First-principles data

W (tungsten) [Im-3m, cubic], kink in the [1-11]-directed step bounding the (110) terrace, kinked vicinal slabs (17 14 -5) and (15 10 -3) without reconstruction, 11.8 and 10.0 Å between kinks, 9.2 and 8.8 Å terraces, both kink types averaged
functional: GGA-PBEsol
remark: the same calculation in r2SCAN+rVV10 missed its lab check
E_kink: 459 meV
inverse linear density of thermal kinks estimated at 25 °C with no kink–kink interaction: 7.9e+06 nm
inverse linear density of thermal kinks estimated at 200 °C with no kink–kink interaction: 11000 nm
inverse linear density of thermal kinks estimated at 400 °C with no kink–kink interaction: 370 nm

Pt [Fm-3m], kink in the A step (close-packed, with a square microfacet) on the (111) surface, unreconstructed, from the vicinal (9 7 13) surface with kinks 6.9 Å apart and terraces 9.3 Å wide
functional: RPBE on rescaled PBEsol geometries
remark: the same calculation in r2SCAN+rVV10 missed its lab check
E_kink: 153 meV
inverse linear density of thermal kinks estimated at 25 °C with no kink–kink interaction: 53 nm
inverse linear density of thermal kinks estimated at 200 °C with no kink–kink interaction: 6.1 nm
inverse linear density of thermal kinks estimated at 400 °C with no kink–kink interaction: 2.2 nm